Computed values

Al₂V₂B (#38)
functional: r²SCAN
remark: doubtful: the cell and its end members may not have kept one structure
energy of mixing from V2B3 and V2Al3 in the Cmcm structure: 274.3 meV/atom